When ScTlSeS in P21/m (2 + 2 superlattice) is calculated with PET-OMat-S (machine-learned potential), the formation energy is -1.3 eV/atom.